Simulation summary

formula  symmetry  functional  remark  result
Ag2 Cu7 Ni1 Pd2  Pmm2  EAM (force field)  -  shear modulus (Hill average) 29.31 GPa; Young's modulus (Hill average) 81.51 GPa; Poisson's ratio (Hill average) 0.390; longitudinal speed of sound in a polycrystal 4.115 km/s; transverse speed of sound in a polycrystal 1.746 km/s; elastic Debye temperature 247.3 K
ordered Cd$_{0.2}$Hg$_{0.8}$S  I-4m2  GGA-PBE  doubtful  shear modulus (Hill average) 15.49 GPa; Young's modulus (Hill average) 42.20 GPa; elastic constant C11 77.97 GPa; elastic constant C12 29.94 GPa; elastic constant C13 45.34 GPa; elastic constant C33 61.49 GPa